Simulation summary

GaPdRhMg in F$\bar{4}$3m / DFT-PBEsol / density of states within about 0.4 eV of the Fermi level: 0.388 states/eV per atom
InCu in P6$_{3}$/mmc / r2SCAN+D3(BJ)+SOC (remark: doubtful) / density of states within about 0.4 eV of the Fermi level: 0.378 states/eV per atom
VMo$_{3}$Te$_{8}$ in Pmm2 / v2-sregTM / density of states within about 0.4 eV of the Fermi level: 0.376 states/eV per atom / spin polarisation near the Fermi level: -12.30 % / largest spin moment on one atom: 0.905 μB
MgYAu2 in Fm-3m / OFR2 / density of states within about 0.4 eV of the Fermi level: 0.532 states/eV per atom
Sn$_{2}$CoMg$_{6}$ in P$\bar{6}$2m, neutral tin on the magnesium site (Sn$_{\mathrm{Mg}}$) (8-fold site), supercell size: 27 atoms / hybrid DFT (HSE06) / density of states within about 0.4 eV of the Fermi level: 0.299 states/eV per atom / spin polarisation near the Fermi level: -0.19 % / net spin moment of the cell: 2.62 μB / largest spin moment on one atom: 1.441 μB
AgNiMg$_{2}$ in P4/mmm, neutral nickel-site vacancy (V$_{\mathrm{Ni}}$), supercell size: 32 atoms / DFT (r2SCAN) / density of states within about 0.4 eV of the Fermi level: 0.393 states/eV per atom
Cu$_{4}$LiNi$_{7}$ in Pmm2 / DFT-PBEsol / density of states within about 0.4 eV of the Fermi level: 1.150 states/eV per atom / spin polarisation near the Fermi level: -34.75 % / largest spin moment on one atom: 0.426 μB / energy of mixing from Ni7Cu5 and Ni7Li5 in the Pmm2 structure: -11.36 meV/atom
Mg2Cd2S3Te in Cmmm, neutral Te vacancy, 32-atom cell / TPSS / density of states within about 0.4 eV of the Fermi level: 0.094 states/eV per atom
CaPd4Al6 in P-6m2, neutral Al interstitial, 33-atom cell / hybrid DFT (HSE06) / density of states within about 0.4 eV of the Fermi level: 0.265 states/eV per atom
Nb$_{3}$B$_{2}$ in P4/mbm / BEEF-vdW / density of states within about 0.4 eV of the Fermi level: 0.321 states/eV per atom
MoNb$_{2}$TaC$_{2}$ in P3m1, tin replacing tantalum (Sn$_{\mathrm{Ta}}$), 1 out of 4 / TM / density of states within about 0.4 eV of the Fermi level: 0.374 states/eV per atom
Rh$_{7}$Sc$_{3}$P$_{4}$ in C2/m / vdW-DF-C09 / density of states within about 0.4 eV of the Fermi level: 0.535 states/eV per atom